Crystal	Symmetry	Method	ε∞	Lowest optical phonon frequency [1/cm]	ω_max(Γ) with LO–TO splitting [1/cm]	Refractive index for light polarised along the slowest principal axis	Largest principal Born effective charge of Sc [e]
rhombohedral lithium scandium sulfide (LiScS2)	No. 166	r²SCAN	6.15	178	403	2.59	4.31